Calculated properties

Ba2ScO3F in #107, O on the F site (O_F); r2SCAN with HSE06 band edges (remark: further charges may be stable); free-to-bound emission linewidth at 300 K (electron capture in charge state 0) 0.59 eV